Simulation summary

formula & space group & case & functional & remark & result \\
\hline
NiMoSrP$_2$ & I$\bar{4}$m2, No. 119 & neutral Ni interstitial (Ni$_\text{i}$), 25-atom cell & MS-B86bl & - & mean density of states in a window of roughly ±0.4 eV centred on E$_F$ 0.501 states/eV per atom \\
Ir$_2$Ti$_3$Si$_3$ & Cmcm, No. 63 & neutral missing Ti atom (v$_\text{Ti}$) (10-fold site), 48-atom cell & HISS & - & mean density of states in a window of roughly ±0.4 eV centred on E$_F$ 0.411 states/eV per atom \\
Pt₂GdGe₂ & P4/nmm & - & PBEsol & - & mean density of states in a window of roughly ±0.4 eV centred on E$_F$ 0.759 states/eV per atom; spin polarisation of the electronic states near the Fermi level -34.07 %; maximum local spin moment 6.992 μB \\
Nb$_9$Te$_{17}$Se & Cm, No. 8 & - & AM05 & - & mean density of states in a window of roughly ±0.4 eV centred on E$_F$ 0.471 states/eV per atom \\
Rh$_4$MgSr$_2$Ge$_3$ & P$\bar{4}$m2, No. 115 & - & optB86b-vdW & - & mean density of states in a window of roughly ±0.4 eV centred on E$_F$ 0.437 states/eV per atom \\
Cr$_3$As & Pm$\bar{3}$n, No. 223 & neutral H interstitial (H$_\text{i}$), 32-atom cell & HSE06 & - & mean density of states in a window of roughly ±0.4 eV centred on E$_F$ 0.542 states/eV per atom \\
GaZn$_3$Pt$_4$Ca$_2$ & P$\bar{4}$m2, No. 115 & neutral Ga-on-Pt antisite defect (Ga$_\text{Pt}$) (site 1 of 3), 30-atom cell & HSE12s & - & mean density of states in a window of roughly ±0.4 eV centred on E$_F$ 0.315 states/eV per atom \\
BiIn$_2$Ni$_8$ & P4/mmm, No. 123 & Pt at the Ni position (Pt$_\text{Ni}$) (site 2 of 3), 1 in 32 & PBEsol & - & mean density of states in a window of roughly ±0.4 eV centred on E$_F$ 1.026 states/eV per atom \\
Ga$_{11}$Ti$_5$ & P4mm, No. 99 & Cd at the Ga position (Cd$_\text{Ga}$) (site 7 of 7), 4.55% Cd & HSE06 & - & mean density of states in a window of roughly ±0.4 eV centred on E$_F$ 0.283 states/eV per atom \\
Ir2ZnAl & P4/mmm & - & PBEsol & - & mean density of states in a window of roughly ±0.4 eV centred on E$_F$ 0.319 states/eV per atom \\
Sc$_4$STe$_5$ & P$\bar{1}$, No. 2 & - & HSE06 & - & mean density of states in a window of roughly ±0.4 eV centred on E$_F$ 0.120 states/eV per atom \\
MoW$_3$ & P4/mmm, No. 123 & neutral Mo-on-W antisite defect (Mo$_\text{W}$) (next to 4 Mo and 4 W), 32-atom cell & PBEsol & - & mean density of states in a window of roughly ±0.4 eV centred on E$_F$ 0.527 states/eV per atom \\
RhNbP & Pnma, No. 62 & neutral P-on-Nb antisite defect (P$_\text{Nb}$), 24-atom cell & HSEsol & - & mean density of states in a window of roughly ±0.4 eV centred on E$_F$ 0.372 states/eV per atom \\
Ga$_4$ZnAu$_3$La$_2$ & P$\bar{4}$m2, No. 115 & neutral missing Ga atom (v$_\text{Ga}$) (site 3 of 3), 30-atom cell & HSE06 & - & mean density of states in a window of roughly ±0.4 eV centred on E$_F$ 0.419 states/eV per atom \\
LaGe (lanthanum monogermanide) & Pnma, No. 62 & Ga at the Ge position (Ga$_\text{Ge}$), 25% Ga & r²SCAN & - & mean density of states in a window of roughly ±0.4 eV centred on E$_F$ 0.775 states/eV per atom \\
ZnPd$_7$As$_2$Te$_2$ & I4/mmm, No. 139 & Al at the As position (Al$_\text{As}$), 1 in 4 & HSE12s & - & mean density of states in a window of roughly ±0.4 eV centred on E$_F$ 0.355 states/eV per atom \\
AlGa$_2$Sc$_2$ & P4/mbm, No. 127 & neutral Al-on-Sc antisite defect (Al$_\text{Sc}$), 30-atom cell & LDA & - & mean density of states in a window of roughly ±0.4 eV centred on E$_F$ 0.495 states/eV per atom \\
permingeatite (Cu$_3$SbSe$_4$) & - & Ga at the Sb position (Ga$_\text{Sb}$), 1 in 4 & HSE06 & - & mean density of states in a window of roughly ±0.4 eV centred on E$_F$ 0.278 states/eV per atom \\
Zn$_8$PdCa$_3$ & C2/m, No. 12 & Cd at the Ca position (Cd$_\text{Ca}$) (16-fold site), 1 in 9 & HSE06 & - & mean density of states in a window of roughly ±0.4 eV centred on E$_F$ 0.332 states/eV per atom \\
GaZn$_2$Sc & P4/mmm, No. 123 & In at the Ga position (In$_\text{Ga}$), 1 in 8 & LDA & - & mean density of states in a window of roughly ±0.4 eV centred on E$_F$ 0.560 states/eV per atom \\
PtHf$_6$Ge$_2$ & P31m, No. 157 & - & HSE06 & - & mean density of states in a window of roughly ±0.4 eV centred on E$_F$ 0.609 states/eV per atom \\
Cu$_4$Pt$_3$ & R3, No. 146 & - & HSE03 & - & mean density of states in a window of roughly ±0.4 eV centred on E$_F$ 0.473 states/eV per atom \\
Al$_{10}$CuMo & P$\bar{1}$, No. 2 & - & LDA & - & mean density of states in a window of roughly ±0.4 eV centred on E$_F$ 0.496 states/eV per atom \\
Al$_5$AuIrLa & Imm2, No. 44 & neutral missing Ir atom (v$_\text{Ir}$), 32-atom cell & PBEsol & - & mean density of states in a window of roughly ±0.4 eV centred on E$_F$ 0.349 states/eV per atom \\
Ru$_3$WTa$_4$ & I4/mmm, No. 139 & - & PBEsol & - & mean density of states in a window of roughly ±0.4 eV centred on E$_F$ 0.863 states/eV per atom \\
Rh$_2$NiCr & P4/mmm, No. 123 & - & r²SCAN & doubtful & mean density of states in a window of roughly ±0.4 eV centred on E$_F$ 1.070 states/eV per atom; spin polarisation of the electronic states near the Fermi level 49.16 %; maximum local spin moment 2.899 μB \\
GaZrSe & P4/nmm, No. 129 & neutral Ga interstitial (Ga$_\text{i}$), 24-atom cell & r2SCAN+SOC & - & mean density of states in a window of roughly ±0.4 eV centred on E$_F$ 0.239 states/eV per atom \\
L12 Pt3Ag & Pm-3m & Rh substituting for Ag, 1 in 8 & HSE06 & - & mean density of states in a window of roughly ±0.4 eV centred on E$_F$ 0.706 states/eV per atom \\
LaIr2B2N & I4/mmm & S substituting for N, 1 in 5 & BEEF-vdW & - & mean density of states in a window of roughly ±0.4 eV centred on E$_F$ 0.180 states/eV per atom \\
Al$_9$Mo$_3$Ti$_4$ & P4/mmm, No. 123 & neutral missing Ti atom (v$_\text{Ti}$) (site 3 of 3), 32-atom cell & MS-PBEl & - & mean density of states in a window of roughly ±0.4 eV centred on E$_F$ 0.595 states/eV per atom \\
MgTiCu4 & F-43m & - & r2SCAN+SOC & - & mean density of states in a window of roughly ±0.4 eV centred on E$_F$ 0.623 states/eV per atom \\
Zn$_4$Mg$_5$ & I4/mmm, No. 139 & Ga at the Zn position (Ga$_\text{Zn}$), 1 in 12 & HSE06 & - & mean density of states in a window of roughly ±0.4 eV centred on E$_F$ 0.299 states/eV per atom \\